DFT results

[optB86b-vdW] SbNO [Cc]: volume per atom = 19.4 A^3/atom
[r²SCAN] ZnCd2STe2 [C222]: volume per atom = 26.5 A^3/atom